Simulation summary

ZrTiTe6 (Pm) was studied in OFR2, where its density of states within about 0.2 eV of the Fermi level equals 0.309 states/eV per atom.
Al₂Mo₃Ti₃ (Pmm2) (fixed W₃Mo₃Al₂ cell) was studied in DFT-HSE06, where its density of states within about 0.2 eV of the Fermi level equals 0.920 states/eV per atom.
Within r2SCAN+SOC, Zr3SnH (Pm-3m) is found to have a density of states within about 0.2 eV of the Fermi level of 1.010 states/eV per atom.
NbRu2 (I4/mmm) was studied in HISS+SOC, where its density of states within about 0.2 eV of the Fermi level equals 0.427 states/eV per atom and its mean Fermi velocity equals 6.289 10⁵ m/s.